With HSE06, we obtain for Mg2PbGeP4 [I-4] a CBM effective mass of 0.39 m_0. Calculations on KBSiS4 [I-4] with TASK yield a CBM effective mass of 1.06 m_0. With MGGAC, we obtain for CaIn2O4 [Fd-3m] a CBM effective mass of 0.32 m_0. Calculations on Ag2AsPN4 [I-4] with PBEsol yield a CBM effective mass of 0.29 m_0.